First-principles data

[DFT-HSE06] bixbyite In2O3 (space group Ia-3), Zn on In's site next to interstitial H, in its lowest form at each charge (remark: not checked against measurements): relaxation volume ΔV_rel of the +1 charge state, Fermi energy at the valence band edge = 0.7 Å^3, relaxation volume of the defect with charge +1, electron chemical potential at the CBM = 6.6 Å^3
[DD-r2SCAN] zinc-blende InP (space group F-43m), P on In's site next to Se on P's site, in its lowest form at each charge (remark: the pair may not be bound): relaxation volume ΔV_rel of the +2 charge state, Fermi energy at the valence band edge = 0.1 Å^3, relaxation volume of the defect with charge +2, electron chemical potential at the CBM = 28.2 Å^3, linear strain dependence of the formation energy under in-plane biaxial tension on (001), defect charge +2, Fermi level pinned at the valence band edge = -1 meV/%, rate of change of the formation energy with uniaxial-stress tensile strain along [110], q = +2, Fermi energy at the valence band edge, lowest value over orientations = -38 meV/%, max ∂E_form/∂ε for [110] uniaxial stress, tension positive, maximum taken over orientations, charge state q = +2, ε_F = VBM = 38 meV/%
[DFT-r2SCAN] TiSi (space group Pnma), interstitial He, most stable site, He next to 4 Ti and 2 Si (remark: rough, from a coarse k-mesh): trace of the relaxation volume tensor = 6.2 Å^3
[DFT-HSE06] 2H-aluminium nitride, zinc-on-aluminum substitution next to a beryllium-on-aluminum substitution (Zn_Al–Be_Al), most favourable atomic arrangement for each defect charge (remark: the spin is unsure; not checked against measurements): relaxation volume ΔV_rel of the 0 charge state = 2.2 Å^3, strain derivative of the formation energy in charge state 0 under tensile biaxial strain in the (001) plane = -57 meV/%, strain derivative of the defect formation energy for uniaxial stress along [100] (tensile strain positive), charge state 0, minimum over defect orientations = -21 meV/%, maximum ∂E_form/∂ε over orientations, uniaxial tension along [100] with lateral relaxation, charge state 0 = -18 meV/%
[DFT-r2SCAN] 4H-carborundum, carbon self-interstitial next to a titanium-on-silicon substitution (C_i–Ti_Si), most favourable atomic arrangement for each defect charge (remark: not checked against measurements): relaxation volume ΔV_rel of the 0 charge state = 15.5 Å^3, strain derivative of the formation energy in charge state 0 under tensile biaxial strain in the (001) plane = -547 meV/%, strain derivative of the defect formation energy for uniaxial stress along [100] (tensile strain positive), charge state 0, minimum over defect orientations = -268 meV/%, maximum ∂E_form/∂ε over orientations, uniaxial tension along [100] with lateral relaxation, charge state 0 = -122 meV/%
[DFT-r2SCAN] tetragonal AlTiN2 (space group I4_1/amd), phosphorus in an interstitial position (P_i), P replaces N and the displaced N goes off-lattice (lowest-energy site), neighbours 3 Al/3 Ti/2 N (remark: rough, from a coarse k-mesh): trace of the relaxation volume tensor = 23.3 Å^3
[DFT-r2SCAN] baddeleyite (zirconium(IV) oxide), gallium-on-zirconium substitution next to a carbon-on-oxygen substitution (Ga_Zr–C_O), most favourable atomic arrangement for each defect charge (remark: not checked against measurements): relaxation volume ΔV_rel of the +1 charge state, Fermi energy at the valence band edge = 0.0 Å^3, relaxation volume of the defect with charge +1, electron chemical potential at the CBM = 0.1 Å^3, linear strain dependence of the formation energy under in-plane biaxial tension on (001), defect charge +1, Fermi level pinned at the valence band edge = -143 meV/%, ∂E_form/∂ε for [100] uniaxial loading with free lateral relaxation, tensile strain positive, charge +1, Fermi energy at the VBM = -86 meV/%
[DD-r2SCAN] zinc-blende SiGe, iron-on-silicon substitution (Fe_Si), atomically ordered alloy, global-minimum geometry for each charge state q (remark: not checked against measurements): relaxation volume ΔV_rel of the -2 charge state, Fermi energy at the valence band edge = 3.9 Å^3, relaxation volume of the defect with charge -2, electron chemical potential at the CBM = 9.2 Å^3, lowest (most negative or least positive) strain derivative of the formation energy among defect orientations, (001) biaxial tension, charge state -2, Fermi level at the valence band maximum = -37 meV/%, upper bound over defect orientations of the formation energy change per unit tensile biaxial strain in the (001) plane, charge -2, Fermi level at VBM = -22 meV/%, rate of change of the formation energy with uniaxial-stress tensile strain along [110], q = -2, Fermi energy at the valence band edge, lowest value over orientations = -18 meV/%, max ∂E_form/∂ε for [110] uniaxial stress, tension positive, maximum taken over orientations, charge state q = -2, ε_F = VBM = -11 meV/%
[DD-r2SCAN] wurtzite ZnO (space group P63mc), Na on Zn's site next to S on O's site, in its lowest form at each charge (remark: the pair may not be bound; not checked against measurements): relaxation volume ΔV_rel of the -1 charge state, Fermi energy at the valence band edge = 14.9 Å^3, relaxation volume of the defect with charge -1, electron chemical potential at the CBM = 12.4 Å^3, linear strain dependence of the formation energy under in-plane biaxial tension on (001), defect charge -1, Fermi level pinned at the valence band edge = -174 meV/%, ∂E_form/∂ε for [100] uniaxial loading with free lateral relaxation, tensile strain positive, charge -1, Fermi energy at the VBM = -48 meV/%
[DD-r2SCAN] diamond-cubic Ge (space group Fd-3m), Al on Ge's site next to As on Ge's site, in its lowest form at each charge: relaxation volume ΔV_rel of the 0 charge state = 2.9 Å^3, strain derivative of the formation energy in charge state 0 under tensile biaxial strain in the (001) plane = -17 meV/%, strain derivative of the defect formation energy for uniaxial stress along [110] (tensile strain positive), charge state 0, minimum over defect orientations = -10 meV/%, maximum ∂E_form/∂ε over orientations, uniaxial tension along [110] with lateral relaxation, charge state 0 = -7 meV/%
[DFT-r2SCAN] baddeleyite-type hafnium(IV) oxide, hydrogen in an interstitial position next to a sulfur-on-oxygen substitution (H_i–S_O), most favourable atomic arrangement for each defect charge (remark: not checked against measurements): relaxation volume ΔV_rel of the -1 charge state, Fermi energy at the valence band edge = 7.1 Å^3, relaxation volume of the defect with charge -1, electron chemical potential at the CBM = 6.2 Å^3, linear strain dependence of the formation energy under in-plane biaxial tension on (001), defect charge -1, Fermi level pinned at the valence band edge = -300 meV/%, ∂E_form/∂ε for [100] uniaxial loading with free lateral relaxation, tensile strain positive, charge -1, Fermi energy at the VBM = -97 meV/%
[DFT-r2SCAN] monoclinic AlCu (space group C2/m), Cl at a vacancy of Cu near Cu on Al's site, replacing a single Al atom at Wyckoff position 2d, unit cell with β = 125°: defect relaxation volume (240-site supercell) = 10.4 Å^3, minimum interatomic distance between the defect atom and Al = 2.27 Å, Bader charge of the Cl defect atom = -1.02 e
[HSEsol] rock-salt magnesium monoxide, magnesium vacancy next to a gallium-on-magnesium substitution (V_Mg–Ga_Mg), most favourable atomic arrangement for each defect charge (remark: not checked against measurements): relaxation volume ΔV_rel of the -1 charge state, Fermi energy at the valence band edge = 0.3 Å^3, relaxation volume of the defect with charge -1, electron chemical potential at the CBM = -9.8 Å^3, lowest (most negative or least positive) strain derivative of the formation energy among defect orientations, (001) biaxial tension, charge state -1, Fermi level at the valence band maximum = -11 meV/%, upper bound over defect orientations of the formation energy change per unit tensile biaxial strain in the (001) plane, charge -1, Fermi level at VBM = 6 meV/%, rate of change of the formation energy with uniaxial-stress tensile strain along [110], q = -1, Fermi energy at the valence band edge, lowest value over orientations = -5 meV/%, max ∂E_form/∂ε for [110] uniaxial stress, tension positive, maximum taken over orientations, charge state q = -1, ε_F = VBM = 11 meV/%
[DFT-HSE06] diamond cubic Si (space group Fd-3m), Se on Si's site next to Zn on Si's site, in its lowest form at each charge: relaxation volume ΔV_rel of the 0 charge state = 6.5 Å^3, strain derivative of the formation energy in charge state 0 under tensile biaxial strain in the (001) plane = -50 meV/%, strain derivative of the defect formation energy for uniaxial stress along [110] (tensile strain positive), charge state 0, minimum over defect orientations = -26 meV/%, maximum ∂E_form/∂ε over orientations, uniaxial tension along [110] with lateral relaxation, charge state 0 = -20 meV/%
[DFT-PBEsol] HfSiO4 (space group I41/amd), interstitial Al, in the lowest form on its migration path (remark: a rival form or path lies close; not checked against measurements): relaxation volume ΔV_rel of the +1 charge state, Fermi energy at the valence band edge = 11.8 Å^3, relaxation volume of the defect with charge +1, electron chemical potential at the CBM = 15.5 Å^3
[DFT-PBEsol] alpha-calcium difluoride, hafnium in an interstitial position (Hf_i), at the lowest point of the migration energy curve (remark: a rival form or path lies close; not checked against measurements): relaxation volume ΔV_rel of the +2 charge state, Fermi energy at the valence band edge = 23.2 Å^3, relaxation volume of the defect with charge +2, electron chemical potential at the CBM = 44.9 Å^3
[DFT-r2SCAN] zinc-blende GaSb (space group F-43m), Mn on Ga's site, in its lowest form at each charge (remark: not checked against measurements): relaxation volume ΔV_rel of the -1 charge state, Fermi energy at the valence band edge = 3.1 Å^3, relaxation volume of the defect with charge -1, electron chemical potential at the CBM = -19.5 Å^3, linear strain dependence of the formation energy under in-plane biaxial tension on (001), defect charge -1, Fermi level pinned at the valence band edge = -12 meV/%, ∂E_form/∂ε for [110] uniaxial loading with free lateral relaxation, tensile strain positive, charge -1, Fermi energy at the VBM = -6 meV/%
[DD-r2SCAN] wurtzite gallium mononitride (space group P6_3mc), tin-on-gallium substitution next to an oxygen-on-nitrogen substitution (Sn_Ga–O_N), most favourable atomic arrangement for each defect charge (remark: not checked against measurements): relaxation volume ΔV_rel of the 0 charge state = 9.7 Å^3, strain derivative of the formation energy in charge state 0 under tensile biaxial strain in the (001) plane = -219 meV/%, strain derivative of the defect formation energy for uniaxial stress along [100] (tensile strain positive), charge state 0, minimum over defect orientations = -98 meV/%, maximum ∂E_form/∂ε over orientations, uniaxial tension along [100] with lateral relaxation, charge state 0 = -25 meV/%
[DFT-r2SCAN] cubic elemental tantalum (space group Im-3m), yttrium on a lattice site (Y_Ta) (remark: the same calculation in PBEsol missed its lab check): trace of the relaxation volume tensor = 8.5 Å^3, dE_f/dε for biaxial strain in the (110) plane, tension positive = -102 meV/%, ∂E_form/∂ε for [100] uniaxial loading with free lateral relaxation, tensile strain positive = -27 meV/%
[DFT-HSE06] quartz (silicon(IV) oxide) (space group P3_221), lithium in an interstitial position next to a tin-on-silicon substitution (Li_i–Sn_Si), most favourable atomic arrangement for each defect charge (remark: not checked against measurements): relaxation volume ΔV_rel of the 0 charge state = 36.1 Å^3
[RPBE] cubic cobalt metal (space group Fm-3m), rhenium on a lattice site (Re_Co) (remark: this method missed its lab check): trace of the relaxation volume tensor = 4.0 Å^3, dE_f/dε for biaxial strain in the (111) plane, tension positive = -68 meV/%, ∂E_form/∂ε for [100] uniaxial loading with free lateral relaxation, tensile strain positive = -13 meV/%
[DFT-r2SCAN] tetragonal iridium(IV) oxide (space group P4_2/mnm), B trapped at a vacancy of O, B adjacent to 3 O, with Ir of the host shifted off the regular lattice sites (remark: rough, from a coarse k-mesh): trace of the relaxation volume tensor = 0.5 Å^3
[DFT-r2SCAN] alpha-aluminum(III) oxide, hafnium-on-aluminum substitution next to a hafnium-on-aluminum substitution (Hf_Al–Hf_Al), most favourable atomic arrangement for each defect charge (remark: the spin is unsure; not checked against measurements): relaxation volume ΔV_rel of the 0 charge state = 23.2 Å^3
[DFT-r2SCAN] monoclinic gallium sesquioxide, magnesium-on-gallium substitution next to an iron-on-gallium substitution (Mg_Ga–Fe_Ga), most favourable atomic arrangement for each defect charge (remark: not checked against measurements): relaxation volume ΔV_rel of the 0 charge state = 1.8 Å^3